First-principles data

HSE06 predicts that Ac5Ta2O12 (C2/m, monoclinic) has a magnitude of the largest Ta magnetic moment within atomic spheres of 0.17 Bohr magnetons.